At the SevenNet-0 (machine-learned potential) level, HfTiSi2 in Pmn21 (+2% uniaxial strain along [100]) shows an E_strain of 2.321 meV/atom and a uniaxial stress (+ tensile, − compressive) of 2.323 GPa. At the HSE06@PBE level, a sheet of GaSe shows a calculated direct gap Eg,dir of 2.682 eV. According to hybrid DFT (HSE06), cubic manganese selenide (MnSe) in #225 (remark: not the ground state) has a total magnetic moment per atom of 2.49 μB/atom. At the WC level, orthorhombic Mn3AuZn2 in #65 (-0.8% uniaxial strain along [001]) shows a mean density of states in a window of roughly ±0.2 eV centred on EF of 0.847 states/eV per atom, a spin polarization around the Fermi energy of -59.57 % and a largest on-site spin moment of 3.277 Bohr magnetons. At the DFT (PBE) level, WMo in Cmmm shows a lowest zone-center optical phonon frequency (negative if imaginary) of 137.8 cm-1. At the PBE+D3(BJ) level, rhombohedral MgZn6Se7 in #160 (-0.8% biaxial strain in the (0001) plane) shows a mh* (harmonic average over directions) of 0.285 m0. At the DFT-LDA level, orthorhombic LiBiSeTe in #31 (+1% uniaxial strain along [001]) shows a calculated direct gap Eg,dir of 1.025 eV. According to DFT (r2SCAN), SnZnSeTe in P4/mmm has a mass density of 6.358 g cm⁻³, an average nearest-neighbour interatomic distance of 2.894 Å, a lattice constant a of 4.093 Å, a cell length c of 6.090 Å and a mean Zn-site bond distance (CN = 6) of 2.945 Å. According to DFT (PBE), monoclinic MgPt3N3F3 in #6 (-3% biaxial strain in the (001) plane) has a lattice constant a of 6.145 Å, a unit-cell parameter b of 2.929 Å, a cell length c of 7.818 Å, a mass density of 8.851 g cm⁻³, an average nearest-neighbour interatomic distance of 1.912 Å and a minimum distance from Pt to its nearest neighbors of 1.812 Å. At the DFT (r2SCAN) level, trigonal LaScS3 in #156 shows a calculated direct gap Eg,dir of 2.253 eV. According to DFT (PBEsol), monoclinic Na3Bi2 in #15 (-2.4% uniaxial strain along [100]) has a d_max from Na to its first coordination shell of 4.039 Å and a mean transverse strain ε_trans of 0.757 %. According to PBE+D3(BJ), monoclinic Ga7AlP3As5 in #8 (+3% uniaxial strain along [001], other dimensions held) has a calculated Eg of 0.51 eV.